Within r²SCAN+rVV10//rev-vdW-DF2, the reaction Ti(N(CH3)2)2Cl2(g) + Al(CH3)3(g) + 3/2 H2(g) → TiAl(s) + 2 CH3NCH2(g) + 3 CH4(g) + 2 HCl(g) (remark: this method missed its lab check, putting depositions too far uphill) is found to have a ΔE_elec of reaction of 3.58 eV, a Gibbs free energy of reaction at 200 °C and 1 bar partial pressure of each gas of 1.51 eV, a Gibbs free energy of reaction at 300 °C and 1 bar partial pressure of each gas of 1.10 eV and a Gibbs free energy of reaction at 400 °C and 1 bar partial pressure of each gas of 0.69 eV.

Within optB88-vdW//rev-vdW-DF2, the reaction Ir(C2H4)2(acac)(g) + 47/2 O3(g) → Ir(s) + 9 CO2(g) + 47/2 O2(g) + 15/2 H2O(g) (acac: acetylacetonate) (remark: this method missed its lab check, putting depositions too far uphill) is found to have a ΔE_elec of reaction of -81.49 eV, a Gibbs free energy of reaction at 200 °C and 1 bar partial pressure of each gas of -91.78 eV, a Gibbs free energy of reaction at 300 °C and 1 bar partial pressure of each gas of -94.00 eV and a Gibbs free energy of reaction at 400 °C and 1 bar partial pressure of each gas of -96.16 eV.